DFT results

## indium gallium oxide (amorphous, 1 In per 2 Ga), O atom (bonded to 3 Ga; 2.63 Å from the defect) at an O vacancy holding one H (charge -1; as H on metal; the missing O was bonded to 2 In and 1 Ga; nearest metals In at 1.9 Å, In at 1.9 Å, Ga at 1.9 Å, In at 3.3 Å and Ga at 3.5 Å)
HSE06 on r2SCAN geometries results
remark: such values missed their lab check; a learned potential made the glass; metals trap two of the electrons, and in HSE06 such forms are almost never as stable as charge +1
¹⁷O quadrupole coupling constant (C_Q): 5.01 MHz

## bare β-Si3N4(0001), C atom (bonded to 3 H and Pt; C-Pt 2.03 Å; one of 2 alike) of intact adsorbed Pt(MeCp)Me3, coverage 0.67 per nm²
HSE06 ΔSCF on r2SCAN+rVV10 geometries results
remark: its lab check passed, but had no case like this; the surface is metastable, as it has a lower form; partly dissociated, with a bond stretched by over 18%; at best metastable, as a reacted form is lower
C 1s binding energy (referenced to the vacuum level of the adsorbate-free surface, calibrated to one measured line): 289.36 eV